Computed values

1. B2NP in I-42d: PBEsol (remark: without LO-TO splitting) highest phonon wavenumber at q = 0 (without LO–TO splitting) 924 1/cm
2. Cl4CoCs2F2 in I4/mmm: r2SCAN (remark: doubtful: the run may have ended in a false, metastable or unconverged electronic or spin state) DOS near EF (about ±0.4 eV) 0.468 states/eV per atom, spin polarisation near the Fermi level 36.27 %, highest phonon frequency at q = 0 for the cell used in the calculation 551.5 1/cm, largest atomic spin magnetic moment 2.610 μB
3. O4SiTi in F-43m, under biaxial strain of +3% in the (001) plane: r2SCAN calculated direct band gap 4.470 eV
4. scandium tantalum niobium oxide Sc2TaNbO8 in P2: HSE06 (remark: without LO-TO splitting) highest phonon wavenumber at q = 0 (without LO–TO splitting) 839 1/cm
5. molybdenum indium carbide Mo2InC in R3m: r2SCAN basal-plane resistivity due to electron-phonon scattering at 300 K 18.81 μΩ cm, ρph(300 K) along c 50.47 μΩ cm, electron-phonon coupling constant λ 0.581, electron mean free path at 300 K 5.386 nm
6. intermetallic Zr2CoIr3In2 in C222: PBEsol (remark: without LO-TO splitting) highest phonon wavenumber at q = 0 (without LO–TO splitting) 252 1/cm
7. zirconium molybdenum boride Zr2MoB6 in P6/mmm: HSE06 calculated band-gap energy 0.00 eV
8. scandium copper telluride ScCuTe2 in R3m: PBEsol lattice parameter a 4.138 Å, c lattice constant 20.65 Å, crystallographic density Dx 5.918 g/cm3, mean NN distance 2.606 Å
9. K2TlVSe4 in I-42m, at 1 GPa: PBEsol calculated direct band gap 1.159 eV
10. La2Se3S in Imm2: r2SCAN crystallographic density Dx 5.189 g/cm3, mean NN distance 2.713 Å, lattice parameter a 4.313 Å, b-axis length 13.80 Å, c lattice constant 5.881 Å, ⟨dNN⟩ for Se 2.713 Å
11. wurtzite-derived Mg2N3Sb: PBEsol εs 9.7
12. Al2AsIn4Sb5 in P3m1, under biaxial strain of -1% in the (0001) plane: PBEsol V/N 31.2 Å^3/atom
13. RhSi2 in Fm-3m: OFR2 V/N 15.0 Å^3/atom
14. intermetallic WPt4 in I4/m: HSE06 calculated band-gap energy 0.00 eV
15. As2Ga3LiTe2 in P-4m2: PBEsol elastic stiffness constant C13 29.51 GPa, elastic stiffness constant C33 62.08 GPa, elastic stiffness constant C44 14.01 GPa, polycrystalline Poisson's ratio ν (Hill average) 0.309, polycrystalline longitudinal sound velocity 3.729 km/s, transverse sound velocity vt of the polycrystalline aggregate 1.960 km/s
16. Ni4SeTe3 in R3m: HISS (remark: doubtful: it relaxed to a cell whose proportions differ from the given one's by over 8%) V/N 20.7 Å^3/atom